DFT results

L12 PtCu3, Si atom occupying a Pt lattice site (Si_Pt), 1 in 8 by HSE06 hybrid DFT -> density of states within about 0.4 eV of the Fermi energy 0.193 states/eV per atom
Ti2PdNi2 (space group P4/mbm) by MACE-MPA-0 (machine-learned potential) -> ΔHf -0.48 eV per atom